{"compound": "zinc-blende GaAs", "system": "Ni_i defect, neutral point defects, number density 1·10²⁰ cm⁻³", "method": "HSE06 (partly with r²SCAN force constants) + T-matrix and Boltzmann transport", "remark": "the same calculation in r2SCAN missed its lab check", "mean phonon-defect scattering rate from the force-constant change alone (0.5 THz) [ns⁻¹]": 0.012, "mean phonon-defect scattering rate from the force-constant change alone (1 THz) [ns⁻¹]": 0.25, "mean phonon-defect scattering rate from the force-constant change alone (1.5 THz) [ns⁻¹]": 2.7, "mean phonon-defect scattering rate from the force-constant change alone (2 THz) [ns⁻¹]": 34, "mean phonon-defect scattering rate from the force-constant change alone (3 THz) [ns⁻¹]": 44, "mean phonon-defect scattering rate from the force-constant change alone (4 THz) [ns⁻¹]": 24}
{"compound": "monoclinic ZrO2", "space_group": "P2_1/c, monoclinic", "system": "In_Zr defect, 1×10²⁰ cm⁻³ of defects in the -1 charge state, neglecting phonon-carrier scattering", "method": "r²SCAN + T-matrix and Boltzmann transport", "remark": "this method missed its lab check on dopants that give free carriers; the defect's scattering is probably a little low; the host's anharmonic force constants fit less well than usual", "mean phonon-defect scattering rate from the force-constant change alone (1.5 THz) [ns⁻¹]": 0.70, "mean phonon-defect scattering rate from the force-constant change alone (2 THz) [ns⁻¹]": 2.2, "mean phonon-defect scattering rate from the force-constant change alone (3 THz) [ns⁻¹]": 15, "mean phonon-defect scattering rate from the force-constant change alone (4 THz) [ns⁻¹]": 27, "mean phonon-defect scattering rate from the force-constant change alone (6 THz) [ns⁻¹]": 26, "mean phonon-defect scattering rate from the force-constant change alone (8 THz) [ns⁻¹]": 46}
{"compound": "4H-SiC", "system": "Ni_i defect, 4H phase, neutral defects at a density of 1×10^20 cm^-3", "method": "r²SCAN + T-matrix and Boltzmann transport", "remark": "this method missed its lab check", "mean phonon-defect scattering rate from the force-constant change alone (2 THz) [ns⁻¹]": 0.076, "mean phonon-defect scattering rate from the force-constant change alone (3 THz) [ns⁻¹]": 0.42, "mean phonon-defect scattering rate from the force-constant change alone (4 THz) [ns⁻¹]": 1.5, "mean phonon-defect scattering rate from the force-constant change alone (6 THz) [ns⁻¹]": 9.8, "mean phonon-defect scattering rate from the force-constant change alone (8 THz) [ns⁻¹]": 44, "mean phonon-defect scattering rate from the force-constant change alone (12 THz) [ns⁻¹]": 56}
{"compound": "wurtzite AlN", "space_group": "P63mc", "system": "interstitial C, charge +2, no free-carrier scattering, 1e20 defects/cm³", "method": "PBEsol (partly with r²SCAN force constants) + T-matrix and Boltzmann transport", "remark": "the same calculation in r2SCAN missed its lab check on dopants that give free carriers; the defect's scattering is probably a little low; from a small supercell, whose images affect the defect strongly", "mean phonon-defect scattering rate from the force-constant change alone (2 THz) [ns⁻¹]": 1.6, "mean phonon-defect scattering rate from the force-constant change alone (3 THz) [ns⁻¹]": 10, "mean phonon-defect scattering rate from the force-constant change alone (4 THz) [ns⁻¹]": 100, "mean phonon-defect scattering rate from the force-constant change alone (6 THz) [ns⁻¹]": 180, "mean phonon-defect scattering rate from the force-constant change alone (8 THz) [ns⁻¹]": 160, "mean phonon-defect scattering rate from the force-constant change alone (12 THz) [ns⁻¹]": 120}
{"compound": "rutile SnO2", "space_group": "P42/mnm", "system": "Er on Sn's site, charge -1, no free-carrier scattering, 1e20 defects/cm³", "method": "PBEsol (partly with r²SCAN force constants) + T-matrix and Boltzmann transport", "remark": "the same calculation in r2SCAN missed its lab check on dopants that give free carriers; the defect's scattering is probably a little low", "mean phonon-defect scattering rate from the force-constant change alone (1.5 THz) [ns⁻¹]": 0.74, "mean phonon-defect scattering rate from the force-constant change alone (2 THz) [ns⁻¹]": 34, "mean phonon-defect scattering rate from the force-constant change alone (3 THz) [ns⁻¹]": 34, "mean phonon-defect scattering rate from the force-constant change alone (4 THz) [ns⁻¹]": 25, "mean phonon-defect scattering rate from the force-constant change alone (6 THz) [ns⁻¹]": 58, "mean phonon-defect scattering rate from the force-constant change alone (8 THz) [ns⁻¹]": 31}
{"compound": "β-Ga2O3", "space_group": "C2/m", "system": "Hf on Ga's site, octahedral Ga site, charge +1, no free-carrier scattering, 1e20 defects/cm³", "method": "PBEsol (partly with r²SCAN force constants) + T-matrix and Boltzmann transport", "remark": "the same calculation in r2SCAN missed its lab check on dopants that give free carriers; the defect's scattering is probably a little low; the longest shear waves are probably too slow", "mean phonon-defect scattering rate from the force-constant change alone (1 THz) [ns⁻¹]": 0.11}
{"compound": "zinc-blende InP", "space_group": "F-43m, cubic", "system": "Re_In defect, neutral point defects, number density 1·10²⁰ cm⁻³", "method": "PBEsol (partly with r²SCAN force constants) + T-matrix and Boltzmann transport", "remark": "the same calculation in r2SCAN missed its lab check; from a small supercell, whose images affect the defect strongly", "mean phonon-defect scattering rate from the force-constant change alone (0.5 THz) [ns⁻¹]": 0.0062, "mean phonon-defect scattering rate from the force-constant change alone (1 THz) [ns⁻¹]": 0.53, "mean phonon-defect scattering rate from the force-constant change alone (1.5 THz) [ns⁻¹]": 20, "mean phonon-defect scattering rate from the force-constant change alone (2 THz) [ns⁻¹]": 52, "mean phonon-defect scattering rate from the force-constant change alone (3 THz) [ns⁻¹]": 14}
{"compound": "zinc-blende GaP", "space_group": "F-43m", "system": "Zn on Ga's site, charge -1, no free-carrier scattering, 1e20 defects/cm³", "method": "r²SCAN + T-matrix and Boltzmann transport", "remark": "this method missed its lab check on dopants that give free carriers; the defect's scattering is probably a little low", "mean phonon-defect scattering rate from the force-constant change alone (0.5 THz) [ns⁻¹]": 0.0010, "mean phonon-defect scattering rate from the force-constant change alone (1 THz) [ns⁻¹]": 0.017, "mean phonon-defect scattering rate from the force-constant change alone (1.5 THz) [ns⁻¹]": 0.11, "mean phonon-defect scattering rate from the force-constant change alone (2 THz) [ns⁻¹]": 0.63, "mean phonon-defect scattering rate from the force-constant change alone (3 THz) [ns⁻¹]": 12}
{"compound": "monoclinic HfO2", "space_group": "P2_1/c, monoclinic", "system": "P_Hf defect, q = -1, P relaxed off-site, no electron–phonon scattering, defect density 1e20 cm⁻³", "method": "HSE06 (partly with r²SCAN force constants) + T-matrix and Boltzmann transport", "remark": "the same calculation in r2SCAN missed its lab check on dopants that give free carriers; the defect's scattering is probably a little low; the host's anharmonic force constants fit less well than usual", "mean phonon-defect scattering rate from the force-constant change alone (1.5 THz) [ns⁻¹]": 3.3, "mean phonon-defect scattering rate from the force-constant change alone (2 THz) [ns⁻¹]": 14, "mean phonon-defect scattering rate from the force-constant change alone (3 THz) [ns⁻¹]": 66, "mean phonon-defect scattering rate from the force-constant change alone (4 THz) [ns⁻¹]": 72, "mean phonon-defect scattering rate from the force-constant change alone (6 THz) [ns⁻¹]": 84, "mean phonon-defect scattering rate from the force-constant change alone (8 THz) [ns⁻¹]": 100}
{"compound": "diamond cubic Si", "space_group": "Fd-3m", "system": "Re on Si's site, charge -1, no free-carrier scattering, 1e20 defects/cm³", "method": "PBEsol (partly with r²SCAN force constants) + T-matrix and Boltzmann transport", "remark": "the same calculation in r2SCAN missed its lab check on dopants that give free carriers; from a small supercell, whose images affect the defect strongly", "mean phonon-defect scattering rate from the force-constant change alone (1 THz) [ns⁻¹]": 0.059, "mean phonon-defect scattering rate from the force-constant change alone (1.5 THz) [ns⁻¹]": 0.34, "mean phonon-defect scattering rate from the force-constant change alone (2 THz) [ns⁻¹]": 1.4, "mean phonon-defect scattering rate from the force-constant change alone (3 THz) [ns⁻¹]": 56, "mean phonon-defect scattering rate from the force-constant change alone (4 THz) [ns⁻¹]": 110, "mean phonon-defect scattering rate from the force-constant change alone (6 THz) [ns⁻¹]": 69}
{"compound": "rock-salt MgO", "system": "Cd_Mg defect, neutral point defects, number density 1·10²⁰ cm⁻³", "method": "HSE06 (partly with r²SCAN force constants) + T-matrix and Boltzmann transport", "remark": "the same calculation in r2SCAN missed its lab check", "mean phonon-defect scattering rate from the force-constant change alone (2 THz) [ns⁻¹]": 0.083, "mean phonon-defect scattering rate from the force-constant change alone (3 THz) [ns⁻¹]": 0.46, "mean phonon-defect scattering rate from the force-constant change alone (4 THz) [ns⁻¹]": 1.6, "mean phonon-defect scattering rate from the force-constant change alone (6 THz) [ns⁻¹]": 9.9, "mean phonon-defect scattering rate from the force-constant change alone (8 THz) [ns⁻¹]": 45, "mean phonon-defect scattering rate from the force-constant change alone (12 THz) [ns⁻¹]": 120}
{"compound": "α-GaN", "system": "Pt_Ga defect, 1×10^20 uncharged defects per cm³, each with 3 unpaired electrons", "method": "PBEsol (partly with r²SCAN force constants) + T-matrix and Boltzmann transport", "remark": "the same calculation in r2SCAN missed its lab check; leaves out scattering by the defect's spin or reorientation", "mean phonon-defect scattering rate from the force-constant change alone (1 THz) [ns⁻¹]": 0.059, "mean phonon-defect scattering rate from the force-constant change alone (1.5 THz) [ns⁻¹]": 0.39, "mean phonon-defect scattering rate from the force-constant change alone (2 THz) [ns⁻¹]": 2.1, "mean phonon-defect scattering rate from the force-constant change alone (3 THz) [ns⁻¹]": 140, "mean phonon-defect scattering rate from the force-constant change alone (4 THz) [ns⁻¹]": 49, "mean phonon-defect scattering rate from the force-constant change alone (6 THz) [ns⁻¹]": 49}
{"compound": "zinc-blende Ge0.5Si0.5", "system": "Ni_i defect, ordered structure, neutral charge state, defect concentration 1×10²⁰ cm⁻³", "method": "PBEsol (partly with r²SCAN force constants) + T-matrix and Boltzmann transport", "remark": "the same calculation in r2SCAN missed its lab check; the real, disordered material conducts heat much less well; rough, as an atom is too loosely held to be harmonic", "mean phonon-defect scattering rate from the force-constant change alone (0.5 THz) [ns⁻¹]": 0.0049, "mean phonon-defect scattering rate from the force-constant change alone (1 THz) [ns⁻¹]": 0.090, "mean phonon-defect scattering rate from the force-constant change alone (1.5 THz) [ns⁻¹]": 0.68, "mean phonon-defect scattering rate from the force-constant change alone (2 THz) [ns⁻¹]": 8.8, "mean phonon-defect scattering rate from the force-constant change alone (3 THz) [ns⁻¹]": 56, "mean phonon-defect scattering rate from the force-constant change alone (4 THz) [ns⁻¹]": 54}
{"compound": "C", "space_group": "Fd-3m", "system": "Ba on C's site, neutral, 1e20 defects/cm³", "method": "HSE06 (partly with r²SCAN force constants) + T-matrix and Boltzmann transport", "remark": "the same calculation in r2SCAN missed its lab check; from a small supercell, whose images affect the defect strongly", "mean phonon-defect scattering rate from the force-constant change alone (4 THz) [ns⁻¹]": 0.29, "mean phonon-defect scattering rate from the force-constant change alone (6 THz) [ns⁻¹]": 1.5, "mean phonon-defect scattering rate from the force-constant change alone (8 THz) [ns⁻¹]": 5.3, "mean phonon-defect scattering rate from the force-constant change alone (12 THz) [ns⁻¹]": 45, "mean phonon-defect scattering rate from the force-constant change alone (16 THz) [ns⁻¹]": 230, "mean phonon-defect scattering rate from the force-constant change alone (24 THz) [ns⁻¹]": 160}
{"compound": "ZB InAs", "system": "Sc_In defect, neutral point defects, number density 1·10²⁰ cm⁻³", "method": "HSE06 (partly with r²SCAN force constants) + T-matrix and Boltzmann transport", "remark": "the same calculation in r2SCAN missed its lab check", "mean phonon-defect scattering rate from the force-constant change alone (0.5 THz) [ns⁻¹]": 0.11, "mean phonon-defect scattering rate from the force-constant change alone (1 THz) [ns⁻¹]": 3.2, "mean phonon-defect scattering rate from the force-constant change alone (1.5 THz) [ns⁻¹]": 29, "mean phonon-defect scattering rate from the force-constant change alone (2 THz) [ns⁻¹]": 20}
{"compound": "alpha-Al2O3", "space_group": "R-3c", "system": "S on O's site, neutral, 1e20 defects/cm³", "method": "PBEsol (partly with r²SCAN force constants) + T-matrix and Boltzmann transport", "remark": "the same calculation in r2SCAN missed its lab check", "mean phonon-defect scattering rate from the force-constant change alone (2 THz) [ns⁻¹]": 0.30, "mean phonon-defect scattering rate from the force-constant change alone (3 THz) [ns⁻¹]": 1.7, "mean phonon-defect scattering rate from the force-constant change alone (4 THz) [ns⁻¹]": 6.2, "mean phonon-defect scattering rate from the force-constant change alone (6 THz) [ns⁻¹]": 93, "mean phonon-defect scattering rate from the force-constant change alone (8 THz) [ns⁻¹]": 130, "mean phonon-defect scattering rate from the force-constant change alone (12 THz) [ns⁻¹]": 160}
{"compound": "B4 ZnO", "system": "Al_Zn defect, 1×10²⁰ cm⁻³ of defects in the +1 charge state, neglecting phonon-carrier scattering", "method": "PBEsol (partly with r²SCAN force constants) + T-matrix and Boltzmann transport", "remark": "the same calculation in r2SCAN missed its lab check on dopants that give free carriers; the defect's scattering is probably a little low; the longest shear waves are probably too slow", "mean phonon-defect scattering rate from the force-constant change alone (0.5 THz) [ns⁻¹]": 0.016, "mean phonon-defect scattering rate from the force-constant change alone (1 THz) [ns⁻¹]": 0.21}
{"compound": "rhombohedral ZnInGaO4", "space_group": "R3m, rhombohedral", "system": "Ca_In defect, ordered cell, defect charge -1, defect density 1e20 cm⁻³, scattering by free carriers not included", "method": "PBEsol (partly with r²SCAN force constants) + T-matrix and Boltzmann transport", "remark": "the same calculation in r2SCAN missed its lab check on dopants that give free carriers; the defect's scattering is probably a little low; the real, disordered material conducts heat much less well", "mean phonon-defect scattering rate from the force-constant change alone (0.5 THz) [ns⁻¹]": 0.0064, "mean phonon-defect scattering rate from the force-constant change alone (1 THz) [ns⁻¹]": 0.089, "mean phonon-defect scattering rate from the force-constant change alone (1.5 THz) [ns⁻¹]": 0.45, "mean phonon-defect scattering rate from the force-constant change alone (2 THz) [ns⁻¹]": 29, "mean phonon-defect scattering rate from the force-constant change alone (3 THz) [ns⁻¹]": 15, "mean phonon-defect scattering rate from the force-constant change alone (4 THz) [ns⁻¹]": 19}
{"compound": "zinc-blende GaSb", "space_group": "F-43m", "system": "Mg on Ga's site, charge -1, no free-carrier scattering, 1e20 defects/cm³", "method": "HSE06 (partly with r²SCAN force constants) + T-matrix and Boltzmann transport", "remark": "the same calculation in r2SCAN missed its lab check on dopants that give free carriers; the defect's scattering is probably a little low", "mean phonon-defect scattering rate from the force-constant change alone (0.5 THz) [ns⁻¹]": 0.062, "mean phonon-defect scattering rate from the force-constant change alone (1 THz) [ns⁻¹]": 1.7, "mean phonon-defect scattering rate from the force-constant change alone (1.5 THz) [ns⁻¹]": 55, "mean phonon-defect scattering rate from the force-constant change alone (2 THz) [ns⁻¹]": 41, "mean phonon-defect scattering rate from the force-constant change alone (3 THz) [ns⁻¹]": 3.8}
{"compound": "diamond-cubic Ge", "space_group": "Fd-3m, cubic", "system": "Se_Ge defect, 1 × 10²⁰ cm⁻³ defects in the +1 charge state, 1 unpaired electron each, excluding scattering by free carriers", "method": "r²SCAN + T-matrix and Boltzmann transport", "remark": "this method missed its lab check on dopants that give free carriers; leaves out scattering by the defect's spin or reorientation; sensitive to a small gap between the defect's levels", "mean phonon-defect scattering rate from the force-constant change alone (0.5 THz) [ns⁻¹]": 0.098, "mean phonon-defect scattering rate from the force-constant change alone (1 THz) [ns⁻¹]": 1.9, "mean phonon-defect scattering rate from the force-constant change alone (1.5 THz) [ns⁻¹]": 17, "mean phonon-defect scattering rate from the force-constant change alone (2 THz) [ns⁻¹]": 66, "mean phonon-defect scattering rate from the force-constant change alone (3 THz) [ns⁻¹]": 28, "mean phonon-defect scattering rate from the force-constant change alone (4 THz) [ns⁻¹]": 27}
{"compound": "cubic BN", "space_group": "F-43m, cubic", "system": "P_B defect, 1×10²⁰ cm⁻³ of defects in the +2 charge state, neglecting phonon-carrier scattering", "method": "r²SCAN + T-matrix and Boltzmann transport", "remark": "this method missed its lab check on dopants that give free carriers; the defect's scattering is probably a little low", "mean phonon-defect scattering rate from the force-constant change alone (3 THz) [ns⁻¹]": 0.011, "mean phonon-defect scattering rate from the force-constant change alone (4 THz) [ns⁻¹]": 0.040, "mean phonon-defect scattering rate from the force-constant change alone (6 THz) [ns⁻¹]": 0.24, "mean phonon-defect scattering rate from the force-constant change alone (8 THz) [ns⁻¹]": 0.81, "mean phonon-defect scattering rate from the force-constant change alone (12 THz) [ns⁻¹]": 3.5, "mean phonon-defect scattering rate from the force-constant change alone (16 THz) [ns⁻¹]": 14}
{"compound": "bixbyite In2O3", "system": "Mg_i defect, 1×10²⁰ cm⁻³ of defects in the +2 charge state, neglecting phonon-carrier scattering", "method": "HSE06 (partly with r²SCAN force constants) + T-matrix and Boltzmann transport", "remark": "the same calculation in r2SCAN missed its lab check on dopants that give free carriers; the defect's scattering is probably a little low", "mean phonon-defect scattering rate from the force-constant change alone (0.5 THz) [ns⁻¹]": 0.025, "mean phonon-defect scattering rate from the force-constant change alone (1 THz) [ns⁻¹]": 0.51, "mean phonon-defect scattering rate from the force-constant change alone (1.5 THz) [ns⁻¹]": 3.6, "mean phonon-defect scattering rate from the force-constant change alone (2 THz) [ns⁻¹]": 16, "mean phonon-defect scattering rate from the force-constant change alone (3 THz) [ns⁻¹]": 100, "mean phonon-defect scattering rate from the force-constant change alone (4 THz) [ns⁻¹]": 120}
{"compound": "beta-Si3N4", "space_group": "P6_3/m, hexagonal", "system": "Pt_Si defect, q = -4, Pt relaxed off-site, no electron–phonon scattering, defect density 1e20 cm⁻³", "method": "PBEsol (partly with r²SCAN force constants) + T-matrix and Boltzmann transport", "remark": "the same calculation in r2SCAN missed its lab check on dopants that give free carriers; the defect's scattering is probably a little low; this method makes the pure crystal's conductivity far too high", "mean phonon-defect scattering rate from the force-constant change alone (2 THz) [ns⁻¹]": 1.6, "mean phonon-defect scattering rate from the force-constant change alone (3 THz) [ns⁻¹]": 12, "mean phonon-defect scattering rate from the force-constant change alone (4 THz) [ns⁻¹]": 32, "mean phonon-defect scattering rate from the force-constant change alone (6 THz) [ns⁻¹]": 240, "mean phonon-defect scattering rate from the force-constant change alone (8 THz) [ns⁻¹]": 240, "mean phonon-defect scattering rate from the force-constant change alone (12 THz) [ns⁻¹]": 240}